Simulation summary

Crystal; Space group; Theory; Remark; Magnetic moment [μB/atom]
Rb2SbBrCl4; I4mm; r²SCAN+rVV10; -; 0.0
Cs2UBr6; I4/mmm; r²SCAN+rVV10; the magnetic order is undecided; 0.0
SrCaCu4S4; P21/m; r²SCAN+rVV10; -; 0.0
RaBaI3; Cmc21; r²SCAN+rVV10; -; 0.0
Fe5Al3O12; Pc; r2SCAN; -; 0.0
Ni3InN; Pm-3m; r²SCAN+rVV10; -; 0.0
NaBaP; P-62m; r2SCAN; -; 0.0
Nb3Si; Cmmm; r2SCAN; -; 0.0
TaNb2Os4Ir; Amm2; r2SCAN; -; 0.0
KTl3Br4; Pm-3m; r²SCAN+rVV10; -; 0.0
Cs2Rb2BiH; Cmc21; r²SCAN+rVV10; -; 0.0
NaMnF4; P21/c; r2SCAN; the magnetic order is undecided; 0.7